Simulation summary

crystal; case; functional; remark; segregation energy E_seg (zero: solute substituting in bulk Al3Sc, negative: bound) [eV]
Cu substituting for Sc at the Σ5 (310)[001] symmetric tilt grain boundary in L12 Al3Sc; substituting for Sc 0.6 Å from the boundary plane, one solute atom per 1.06 nm²; r2SCAN; "not checked against measurements; the solute relaxes over 1 Å off that site"; -0.62